First-principles data

Formula	Theory	Remark	0 K thermochemical limit for the reaction [eV]
gas-phase dissociative ionization e⁻ + Zn(OtBu) → Zn⁺ + OtBu + 2 e⁻	ωB97M-V//ωB97X-D3(BJ)	not checked against measurements	10.64